AgGa₅Te₈ [P-42m]
functional: PBEsol
arithmetic mean of the Voigt and Reuss shear moduli: 17.09 GPa
VRH Young's modulus: 43.80 GPa
elastic tensor component C11: 51.98 GPa
elastic tensor component C12: 31.93 GPa
elastic tensor component C13: 22.99 GPa

Ca₃CdF₄Cl₄ [Pm]
functional: SevenNet-0+D3(BJ) (machine-learned potential)
arithmetic mean of the Voigt and Reuss shear moduli: 12.33 GPa
VRH Young's modulus: 32.24 GPa
highest Γ-point phonon frequency of the simulation cell: 340.4 cm^-1
E_mix (ref. CdFCl and CaFCl, both R-3m): -9.100 meV/atom
Hill-averaged Poisson ratio: 0.308

Al₂Te₃ [Imm2]
functional: PBEsol
arithmetic mean of the Voigt and Reuss shear moduli: 16.68 GPa
VRH Young's modulus: 41.34 GPa
Hill-averaged Poisson ratio: 0.239
polycrystalline longitudinal sound velocity: 3.240 km/s
shear sound speed (polycrystalline): 1.897 km/s

LiRhS₂ [R-3m]
functional: PET-MAD-S 1.6 (machine-learned potential)
arithmetic mean of the Voigt and Reuss shear moduli: 34.01 GPa
VRH Young's modulus: 87.92 GPa
elastic tensor component C11: 157.8 GPa
elastic tensor component C12: 61.03 GPa
elastic tensor component C13: 47.27 GPa
elastic tensor component C33: 69.78 GPa

CdAlBiTe [R3m]
functional: PBEsol
arithmetic mean of the Voigt and Reuss shear moduli: 18.32 GPa
VRH Young's modulus: 47.95 GPa
elastic tensor component C11: 69.17 GPa
elastic tensor component C12: 29.34 GPa
elastic tensor component C13: 25.42 GPa
elastic tensor component C33: 78.17 GPa

SrCaAgP [F-43m]
functional: PBEsol
arithmetic mean of the Voigt and Reuss shear moduli: 27.62 GPa
VRH Young's modulus: 69.61 GPa
elastic tensor component C11: 102.0 GPa
elastic tensor component C12: 21.62 GPa
elastic tensor component C44: 21.39 GPa
Hill-averaged Poisson ratio: 0.260

Rh₃Ni [P-6m2]
functional: PET-OMat-S (machine-learned potential)
remark: not the ground state
arithmetic mean of the Voigt and Reuss shear moduli: 86.07 GPa
VRH Young's modulus: 228.8 GPa
elastic tensor component C11: 374.7 GPa
elastic tensor component C12: 154.2 GPa
elastic tensor component C13: 146.4 GPa
elastic tensor component C33: 363.5 GPa

Hg₄S₃Te [Pmn2₁]
functional: Stillinger-Weber (force field)
arithmetic mean of the Voigt and Reuss shear moduli: 21.06 GPa
VRH Young's modulus: 56.63 GPa
Hill-averaged Poisson ratio: 0.345
polycrystalline longitudinal sound velocity: 3.357 km/s
shear sound speed (polycrystalline): 1.635 km/s
elastic Debye temperature θD: 182.2 K

K3BO3 [P63/m]
functional: PBEsol
arithmetic mean of the Voigt and Reuss shear moduli: 8.01 GPa
VRH Young's modulus: 21.26 GPa
elastic tensor component C11: 32.46 GPa
elastic tensor component C12: 19.24 GPa
elastic tensor component C13: 11.13 GPa

CsKNa₂C₄ [Pmm2]
functional: PET-OMat-S (machine-learned potential)
arithmetic mean of the Voigt and Reuss shear moduli: 8.12 GPa
VRH Young's modulus: 21.73 GPa
highest Γ-point phonon frequency of the simulation cell: 1833 cm^-1
E_mix (ref. KNaC₂ and CsNaC₂, both Pmmn): 15.40 meV/atom
Hill-averaged Poisson ratio: 0.338
polycrystalline longitudinal sound velocity: 3.678 km/s

V₃Cr₅ [P4/mmm]
functional: PET-OMat-S (machine-learned potential)
arithmetic mean of the Voigt and Reuss shear moduli: 70.28 GPa
VRH Young's modulus: 190.1 GPa
elastic tensor component C11: 383.3 GPa
elastic tensor component C12: 131.1 GPa
elastic tensor component C13: 131.9 GPa
elastic tensor component C33: 374.4 GPa

MnFeAl [P4/nmm]
functional: PET-OMat-S (machine-learned potential)
arithmetic mean of the Voigt and Reuss shear moduli: 96.04 GPa
VRH Young's modulus: 241.2 GPa
elastic tensor component C11: 246.4 GPa
elastic tensor component C12: 95.28 GPa
elastic tensor component C13: 141.7 GPa
elastic tensor component C33: 238.3 GPa

Bi₃SbSe₄Te₂ [Cm]
functional: PET-OMAD-S+D3(BJ) (machine-learned potential)
arithmetic mean of the Voigt and Reuss shear moduli: 19.67 GPa
VRH Young's modulus: 51.64 GPa
highest Γ-point phonon frequency of the simulation cell: 176.6 cm^-1
E_mix (ref. Sb₂Se₂Te and Bi₂Se₂Te, both R3m): 2.628 meV/atom
Hill-averaged Poisson ratio: 0.313

In₂Ga₅P₆Sb [R3m]
functional: PET-OMAD-S (machine-learned potential)
arithmetic mean of the Voigt and Reuss shear moduli: 30.84 GPa
VRH Young's modulus: 80.43 GPa
elastic tensor component C11: 119.2 GPa
elastic tensor component C12: 46.20 GPa
elastic tensor component C13: 36.86 GPa
elastic tensor component C33: 138.4 GPa

Ga₅AlSb₆ [R3]
functional: MACE-MPA-0 (machine-learned potential)
arithmetic mean of the Voigt and Reuss shear moduli: 26.33 GPa
VRH Young's modulus: 67.26 GPa
elastic tensor component C11: 86.71 GPa
elastic tensor component C12: 36.51 GPa
elastic tensor component C13: 26.19 GPa
elastic tensor component C33: 102.3 GPa

Na₄HgSb₂ [R-3m]
functional: PET-OMAD-S+D3(BJ) (machine-learned potential)
arithmetic mean of the Voigt and Reuss shear moduli: 8.80 GPa
VRH Young's modulus: 22.93 GPa
elastic tensor component C11: 36.76 GPa
elastic tensor component C12: 10.10 GPa
elastic tensor component C13: 8.50 GPa
elastic tensor component C33: 47.34 GPa